First-principles data

Compound; Space group; Functional; States at the Fermi level [per eV per atom]
Zr2Ta3Mo; R-3m; r2SCAN; 1.25